DFT results

## Mn4Fe2PbSi in P-4m2, no. 115
DFT-r2SCAN results
density of states within about 0.4 eV of the Fermi level: 0.711 states/eV per atom
spin polarisation near the Fermi level: -11.88 %
largest spin moment on one atom: 3.217 μB